First-principles data

| crystal | space group | case | functional | remark | relaxation volume of the defect with charge +1, electron chemical potential at the VBM [Å^3] | charge-state +1 relaxation volume, Fermi level pinned to the conduction band edge [Å^3] | dE_f/dε_∥ ((001) biaxial strain, tension positive, charge state +1, E_F = E_VBM) [meV/%] | strain derivative of the defect formation energy for uniaxial stress along [100] (tensile strain positive), charge state +1, E_F at the VBM, minimum over defect orientations [meV/%] | maximum strain derivative of the defect formation energy over orientations, uniaxial tension along [100], charge state +1, Fermi level at the VBM [meV/%] |
|---|---|---|---|---|---|---|---|---|---|
| 4H-silicon carbide | P6_3mc | silicon-on-carbon antisite (Si_C), energetically preferred configuration in each charge state | hybrid DFT (HSE06) | not checked against measurements | 14.5 | 14.9 | -371 | -196 | -122 |